Simulation summary

* MoVTe2Se2 in P3m1: r²SCAN+rVV10 net magnetization 0.2 μ_B/atom
* TaNbCSi in R3m: PET-OMAD-S (machine-learned potential) volume per atom 14 Å³ per atom
* potassium lanthanum zirconium oxide KLaZr2O6 in P4/mmm: HSE06@PBE computed smallest direct gap 5.130 eV
* ordered Al0.75Ga0.25Bi in P-43m: PET-MAD-S 1.6 (machine-learned potential) volume per atom 32 Å³ per atom